DFT results

Within r2SCAN, indium diffusion by exchange with a vacancy in ZrC (Fm-3m, #225) (replacing carbon, with a carbon-site vacancy as its partner) (remark: not checked against measurements) is found to have a binding energy of the solute–vacancy pair (positive values mean binding) of 0.08 eV.
Vanadium diffusion by exchange with a vacancy in ScAl (Pm-3m, #221) (replacing scandium, with a scandium-site vacancy as its partner) was studied in r2SCAN (remark: not checked against measurements), where its binding energy of the solute–vacancy pair (positive values mean binding) equals 0.16 eV.
Within PBEsol on r2SCAN geometries, iridium diffusion by exchange with a vacancy in RuAl (Pm-3m, #221) (replacing ruthenium, with a ruthenium-site vacancy as its partner) (remark: not checked against measurements) is found to have a binding energy of the solute–vacancy pair (positive values mean binding) of 0.04 eV.
Re migration by the vacancy mechanism in VN (P-6m2) (on V's site, paired with a vacancy of V) was studied in PBEsol on r2SCAN geometries (remark: not checked against measurements), where its binding energy of the solute–vacancy pair (positive values mean binding) equals 0.51 eV.
Bi migration by the vacancy mechanism in WC (P-6m2) (on C's site, paired with a vacancy of C) was studied in RPBE on r2SCAN geometries (remark: not checked against measurements), where its binding energy of the solute–vacancy pair (positive values mean binding) equals 0.35 eV.
Within RPBE on r2SCAN geometries, Sb migration by the vacancy mechanism in Ta2C (P-3m1) (on Ta's site, paired with a vacancy of Ta) (remark: not checked against measurements) is found to have a binding energy of the solute–vacancy pair (positive values mean binding) of 2.02 eV.
Cadmium diffusion by exchange with a vacancy in TiSi2 (Fddd, #70) (Si-site substitutional–vacancy pair, vacancy also on the Si site, a shortest and c longest axis) was studied in PBEsol on r2SCAN geometries (remark: not checked against measurements), where its binding energy of the solute–vacancy pair (positive values mean binding) equals 0.55 eV.
Within r2SCAN, iron diffusion by exchange with a vacancy in HfC (Fm-3m, #225) (replacing carbon, with a carbon-site vacancy as its partner) (remark: not checked against measurements) is found to have a binding energy of the solute–vacancy pair (positive values mean binding) of 0.15 eV.
Antimony diffusion by exchange with a vacancy in TiTaN2 (I41/amd, #141) (ordered alloy, substitutional on the N site, paired with a N vacancy) was studied in PBEsol on r2SCAN geometries (remark: not checked against measurements), where its binding energy of the solute–vacancy pair (positive values mean binding) equals 1.18 eV.
Cd migration by the vacancy mechanism in Ni2Al3 (P-3m1) (on Al's site, paired with a vacancy of Al) was studied in RPBE on r2SCAN geometries (remark: not checked against measurements; the host rearranges differently round the pair and the lone vacancy; in the lowest pair an atom of Ni has filled the Al vacancy and left its own site empty), where its binding energy of the solute–vacancy pair (positive values mean binding) equals 0.34 eV.
Within PBEsol on r2SCAN geometries, Sc migration by the vacancy mechanism in PtAl2 (Fm-3m) (on Al's site, paired with a vacancy of Al) (remark: not checked against measurements) is found to have a binding energy of the solute–vacancy pair (positive values mean binding) of 0.19 eV.
Zirconium diffusion by exchange with a vacancy in Mo3Si (Pm-3n, #223) (replacing molybdenum, with a molybdenum-site vacancy as its partner) was studied in r2SCAN (remark: not checked against measurements), where its binding energy of the solute–vacancy pair (positive values mean binding) equals 0.64 eV.
Iron diffusion by exchange with a vacancy in NbN (P-6m2, #187) (replacing niobium, with a niobium-site vacancy as its partner) was studied in PBEsol on r2SCAN geometries (remark: not checked against measurements), where its binding energy of the solute–vacancy pair (positive values mean binding) equals 0.08 eV.
Within PBEsol on r2SCAN geometries, gallium diffusion by exchange with a vacancy in Nb2N (P-31m, #162) (replacing niobium, with a niobium-site vacancy as its partner) (remark: not checked against measurements) is found to have a binding energy of the solute–vacancy pair (positive values mean binding) of 0.37 eV.
Within optB86b-vdW on r2SCAN geometries, lanthanum diffusion by exchange with a vacancy in MoN (Pnma, #62) (substituting for Mo, with an Mo vacancy partner, cell setting b < c < a) (remark: not checked against measurements; the perfect host can distort, which makes this less sure; a structure wasn't relaxed in its final electronic state) is found to have a binding energy of the solute–vacancy pair (positive values mean binding) of 1.50 eV.
Germanium diffusion by exchange with a vacancy in MoP (P-6m2, #187) (replacing phosphorus, with a phosphorus-site vacancy as its partner) was studied in optB86b-vdW on r2SCAN geometries (remark: not checked against measurements), where its binding energy of the solute–vacancy pair (positive values mean binding) equals 0.01 eV.